Computed values

At the DFT (r2SCAN) level, a Bi substitutional on Si (BiSi) in alpha-quartz silica [P3221, No. 154] shows a unpaired electrons (charge +1) of 0.0, a unpaired electrons (charge 0) of 1, a unpaired electrons (charge -1) of 0.0 and a unpaired electrons (charge -3) of 0.0.

At the transition-state theory on r2SCAN+rVV10 level, the reaction Hf(NMe2)4 → C8H23HfN4* + H* (by C-H scission; Hf(NMe2)4 = tetrakis(dimethylamido)hafnium) at a full inhibitor layer of methanethiol (bound by MeSH → CH3S* + ½ H2; 6.3 per nm²), less one molecule per cell, on bare (0001) face of ruthenium (1.57 nm² slab cell, gas phase at 10 Pa) (remark: not checked against measurements; the inhibitors move aside, over an unknown barrier; with estimated vibrations) shows a Arrhenius activation energy of the reaction from the adsorbed state (250 °C) of 0.85 eV, a log10 of the prefactor of the reaction from the adsorbed state in s⁻¹ (250 °C) of 13.1, a log10 of the rate constant of the reaction from the adsorbed state in s⁻¹ (250 °C) of 4.9, a log10 of the reverse rate constant in s⁻¹ (250 °C) of 8.8 and a log10 of the reaction probability per collision (250 °C) of -10.4.

At the RPBE//rev-vdW-DF2 level, CO2 adsorbed on the Rh(111) surface precovered with 11.9 × 10^14 F atoms/cm² (surface cell area 1.01 nm²) (remark: the same calculation in rev-vdW-DF2 missed its lab check on clean surfaces) shows an adsorption energy (negative if bound) of 0.37 eV.

At the LAK on r2SCAN geometries level, an O atom (bonded to 1 In, 1 Ga and 2 Zn; 3.78 Å from the defect) at interstitial H (charge -1; as a hydroxyl; nearest metals Zn at 2.3 Å, Zn at 2.6 Å, Zn at 2.6 Å, In at 2.7 Å and Zn at 2.9 Å) in InGaZnO4 quenched into the amorphous state at 3 K ps⁻¹ (remark: such values missed their lab check; a learned potential made the glass; metals trap two of the electrons, and in HSE06 such forms are almost never as stable as charge +1; includes a lasting rearrangement of the glass) shows a quadrupole coupling C_Q of ¹⁷O of -2.97 MHz.